Calculated properties

Crystal  Space group  Functional  Remark  Energy relative to the composition-weighted average of ZrNiBi and ZrPdBi in their Pmma forms [meV atom⁻¹]
Zr4NiPd3Bi4  Fmm2  rev-vdW-DF2  doubtful: the cell and its end members may not have kept one structure  12.39